First-principles data

Q: What does PBEsol give for SrMg2Ti2O7 (Cm)?
A: The volume is 11 Å³/atom.